{"compound": "vacancy-compensated Ba-doped Pca2₁ Hf₀.₅Zr₀.₅O₂, Ba on 3.12% of cation sites and vacancies on 1.56% of O sites", "system": "(111) thin film under -1% biaxial strain, one quasirandom Zr₁₆Hf₁₅BaO₆₃ supercell", "method": "r2SCAN+rVV10", "mean Bader charge of Ba [e]": 1.53, "mean Bader charge of Hf [e]": 2.72, "mean Bader charge of Zr [e]": 2.68, "mean Bader charge of O [e]": -1.35}
{"compound": "vacancy-compensated Ba-doped Pca2₁ HfO₂, Ba on 3.12% of cation sites and vacancies on 1.56% of O sites", "system": "epitaxially strained to the (111) plane of the polar phase at -1% biaxial strain, in its own lowest-energy orientation, single Hf₃₁BaO₆₃ SQS", "method": "r2SCAN+rVV10", "mean Bader charge of Ba [e]": 1.52, "mean Bader charge of Hf [e]": 2.72, "mean Bader charge of O [e]": -1.36}
{"compound": "vacancy-compensated Ba-doped ZrO₂ (monoclinic, P21/c) with 3.12% Ba on cation sites and 1.56% vacancies on O sites", "system": "epitaxially strained to the (001) plane of the polar phase at +3% biaxial strain, in its own lowest-energy orientation, single Zr₃₁BaO₆₃ SQS", "method": "r2SCAN+rVV10", "mean Bader charge of Ba [e]": 1.55, "mean Bader charge of Zr [e]": 2.68, "mean Bader charge of O [e]": -1.34}
{"compound": "monoclinic (P21/c) Hf0.5Zr0.5O2 with Ba on 3.12% of the cation sites and compensating vacancies on 1.56% of the O sites", "system": "stress-free, one quasi-random Zr16Hf15BaO63 cell", "method": "r2SCAN+rVV10", "mean Bader charge of Ba [e]": 1.54, "mean Bader charge of Hf [e]": 2.72, "mean Bader charge of Zr [e]": 2.68, "mean Bader charge of O [e]": -1.35}